Simulation summary

Al2BAs3 (P3m1), neutral Al vacancy (site 1 of 2), 24-atom cell; revPBE; calculated HOMO-LUMO energy gap ΔEHL 0.000 eV
rhombohedral MnNiTi2O6 (R3, no. 146); HSEsol; calculated HOMO-LUMO energy gap ΔEHL 2.527 eV; maximum local spin moment 4.055 μB
monoclinic ordered InP0.2As0.8 (Cm, no. 8), S incorporated on the As sublattice (S_As) (site 1 of 4), 1 out of 12; PBEsol+D3(BJ); calculated HOMO-LUMO energy gap ΔEHL 0.000 eV
trigonal InGa3TeSe3 (P3m1, no. 156), Pb incorporated on the In sublattice (Pb_In), 1 out of 4; PBE+D3(BJ) (remark: doubtful: the moment doesn't fit the electron count, so bands are partly filled on this k-mesh); calculated HOMO-LUMO energy gap ΔEHL 0.000 eV
rhombohedral InAlAsSb (R3m, no. 160), neutral Al on the In site (Al_In), 28-atom host supercell; PBE+D3; calculated HOMO-LUMO energy gap ΔEHL 0.183 eV
trigonal WMoS2Te2 (P3m1, no. 156), neutral Mo on the W site (Mo_W), 24-atom host supercell; PBE+D3(BJ); calculated HOMO-LUMO energy gap ΔEHL 0.106 eV
trigonal ordered In0.25Ga0.75Se (P3m1, no. 156), neutral vacancy on the Se sublattice (V_Se) (site 2 of 4), 32-atom host supercell; DFT-HSE06; calculated HOMO-LUMO energy gap ΔEHL 0.683 eV
trigonal W4S3Se4Te (P3m1, no. 156), Bi incorporated on the Se sublattice (Bi_Se) (site 3 of 4), 1 out of 12; PBE0 (remark: doubtful); calculated HOMO-LUMO energy gap ΔEHL 0.000 eV
trigonal CuBi2LaSe5 (P3m1, no. 156), Cl incorporated on the Se sublattice (Cl_Se) (site 5 of 5), 1 out of 20; HSEsol; calculated HOMO-LUMO energy gap ΔEHL 0.000 eV
defect chalcopyrite mercury gallium selenide, Bi incorporated on the Se sublattice (Bi_Se), 5% Bi-doped; DFT (LDA); calculated HOMO-LUMO energy gap ΔEHL 0.035 eV
tetragonal InGa3Al2N6 (P-4m2, no. 115), Hg incorporated on the In sublattice (Hg_In), 1 out of 4; revPBE; calculated HOMO-LUMO energy gap ΔEHL 0.000 eV
In4TeSeS2 (P3m1), P substituting for Se, under -1.5% of biaxial strain in the (0001) plane (on the ordered crystal's own axes), 1 in 4; r2SCAN0; calculated HOMO-LUMO energy gap ΔEHL 0.000 eV
trigonal PtS2 (platinum disulfide) (P-3m1, no. 164), neutral Pt self-interstitial (Pt_i), 27-atom host supercell; DFT (LDA); calculated HOMO-LUMO energy gap ΔEHL 0.000 eV
orthorhombic CrGaS2Br2 (Pmm2, no. 25), Hg incorporated on the Ga sublattice (Hg_Ga), 16.7% Hg-doped; DFT (LDA); calculated HOMO-LUMO energy gap ΔEHL 0.000 eV
trigonal ZrSe2 (zirconium diselenide) (P-3m1, no. 164), Sb incorporated on the Se sublattice (Sb_Se), +0.75% biaxial strain in the (0001) plane, 1/18 doping; DFT (LDA); calculated HOMO-LUMO energy gap ΔEHL 0.000 eV
orthorhombic ordered Si0.5Ge0.5 (I2_12_12_1, no. 24); GFN1-xTB (tight binding); calculated HOMO-LUMO energy gap ΔEHL 0.152 eV